| Compound | Case | Method | Remark | Energy released on relaxing charge state +1 from the equilibrium geometry of charge state 0 to its own [eV] | SHR in charge state +1, from the geometry of charge state 0 | Effective phonon energy ħΩ in charge state +1, along the +1/0 configuration coordinate [meV] | Energy released on relaxing charge state 0 from the equilibrium geometry of charge state +1 to its own [eV] | SHR in charge state 0, from the geometry of charge state +1 | Effective phonon energy ħΩ in charge state 0, along the +1/0 configuration coordinate [meV] |
|---|---|---|---|---|---|---|---|---|---|
| hexagonal lanthanum oxide | substitutional Sb on the La site (Sb_La), net spin 1 μB at charge +1 and 0 μB at charge 0 | r2SCAN | one charge is never the lowest (negative U); such values missed their lab check | 0.93 | 24 | 32 | 1.10 | 29 | 32 |